Computed values

According to RPBE on rescaled r²SCAN geometries, a freestanding 0.47 nm thick membrane with (111) surface orientation, made of Al3Sc (Pm-3m, cubic) (thickness of 2 atomic planes) has a g(EF), electronic density of states per atom at the Fermi level of 1.10 states/(eV atom).
According to GGA-PBEsol, disorder due to antisite defects in AuAl2 (Fm-3m, cubic) (chemical long-range order 0.74 on a scale from 0 for random to 1 for ordered) has a g(EF), electronic density of states per atom at the Fermi level of 0.30 states/(eV atom) and an excess energy per atom over the defect-free crystal of 0.137 eV atom⁻¹.